Computed values

the aqueous equilibrium [Pd(H2O)4]²⁺ + C2H4NO2⁻ ⇌ [Pd(C2H4NO2)(H2O)2]⁺ + 2 H2O, ligand, in any protonation state: glycinate | ωB97M-V/C-PCM//B3LYP-D4 with no outer waters (remark: the same calculation in ωB97M-V/SMD missed its lab check; a structure keeps a stray imaginary mode) | log₁₀ K_bind (25 °C) 36.2